Crystal & Space group & Case & Theory & Remark & ²⁷Al isotropic hyperfine coupling constant [MHz] & ²⁷Al anisotropic hyperfine constant b (A∥ = a + 2b) [MHz] \\
\hline
rutile SnO$_2$ & P4$_2$/mnm, No. 136 & Ga on the Sn site next to Al on the Sn site, charge -1, spin 1/2, about Cs symmetry, nucleus: Al with 6 O at 1.87 to 2.09 Å, part of the defect, 2.09 Å from the atom with the most spin & DD-PBE0 on HSE06 geometries & the isotropic part lacks core polarization & -13.2 & 0.96 \\
wurtzite AlN & - & interstitial N next to Sc on the Al site, charge 0, spin 1/2, about Cs symmetry, nucleus: Al with 4 N at 1.87 to 1.90 Å, 4.57 Å from the atom with the most spin, mean of 2 alike & r²SCAN on HSE06 geometries & rough, as it's sensitive to the k-mesh; the isotropic part lacks core polarization & 5.15 & 0.39 \\
corundum (Al$_2$O$_3$) & - & Ir on the Al site, charge -2, spin 1, about C3 symmetry, nucleus: Al with 6 O at 1.91 to 1.93 Å, 2.7 Å from the atom with the most spin & PBEsol on HSE06 geometries & this charge is never the stable one; the isotropic part lacks core polarization & -3.59 & 0.64 \\
c-In$_2$O$_3$ & - & Mo on the In site next to Al on the In site, charge +2, spin 1/2, on the In site with 6 O at a mean 2.18 Å and the In site with 6 O at a mean 2.19 Å, about C1 symmetry, nucleus: Al with 5 O at 1.83 to 1.97 Å, part of the defect, 3.53 Å from the atom with the most spin & DD-PBE0 on HSE06 geometries & rough, as it's sensitive to the k-mesh; the isotropic part lacks core polarization & 3.92 & 0.56 \\
rutile TiO$_2$ & - & H interstitial next to Al on the Ti site, charge -1, spin 1/2, about C1 symmetry, nucleus: Al with 6 O at 1.87 to 1.97 Å, part of the defect, 3.49 Å from the atom with the most spin & DD-PBE0 on HSE06 geometries & the isotropic part lacks core polarization & 0.11 & 0.29 \\
β-Si$_3$N$_4$ & - & Al on the Si site next to Al on the Si site, charge -1, spin 1/2, about Cs symmetry, nucleus: Al with 4 N at 1.81 to 1.87 Å, part of the defect, 1.87 Å from the atom with the most spin, mean of 2 alike & r²SCAN on HSE06 geometries & the isotropic part lacks core polarization & -23.7 & 0.35 \\
β-Ga2O3 & C2/m & Al on Ga's site next to Mg on Ga's site, charge 0, spin 1/2, on the Ga site with 6 O at a mean 2.00 Å and the Ga site with 6 O at a mean 2.00 Å, about C1 symmetry, nucleus: Al with 6 O at 1.88 to 2.00 Å, part of the defect, 2.0 Å from the atom with the most spin & r²SCAN on HSE06 geometries & the isotropic part lacks core polarization & -15.3 & 0.73 \\